DFT results

| crystal | system | theory | remark | ⁶⁹Ga A-tensor eigenvalue of least magnitude [MHz] | gallium-69 hyperfine parameter along the principal axis of second-strongest coupling [MHz] | largest-magnitude principal value of the ⁶⁹Ga hyperfine tensor [MHz] |
|---|---|---|---|---|---|---|
| GaN (gallium(III) nitride) | Mn replacing Ga neighboring Al replacing Ga, charge 0, spin 2, about Cs symmetry, nucleus: Ga with 4 N at 1.92 to 1.95 Å, 3.22 Å from the atom with the most spin, mean of 2 alike | HSE06 hybrid DFT | the isotropic part lacks core polarization | 12.7 | 13.6 | 16.0 |